A Si dangling bond (backed by three Si, a centre of the Pb family) with added H near the interface of SiO2 on Si(001) (model 2) (1.3 Å into the Si from interface 2) was studied in HISS (remark: one site in one model; shallow levels aren't counted; a lower structure may be missing), where its stable charge across the gap of Si equals 0.00 e. Within hybrid DFT (HSE06), a Si dangling bond (backed by two Si and one O) with Al in place of the Si near the interface of HfO2/SiO2 on Si(001) (bottom interface Si(001)/SiO2, no. 4, 0.5 Å on the Si side) (remark: one site in one model; shallow levels aren't counted) is found to have a stable charge across the gap of Si of 0.00 e. Cu interstitial near the Si(001) interface with Si4O5N2 (0.0 Å into the Si from interface 2, bonded to 1 H + 1 N + 1 O + 2 Si at charge +1) was studied in TASK (remark: one site in one model; shallow levels aren't counted), where its stable charge across the gap of Si equals 1 e. Within DFT (r2SCAN), an As-substituted Si dangling-bond site (two Si and one O back-bonds) near the HfO2/Si(001) interface (bottom interface Si(001)/HfO2, no. 2, 0.6 Å on the Si side) (remark: one site in one model; shallow levels aren't counted) is found to have a stable charge across the gap of Si of 0.00 e.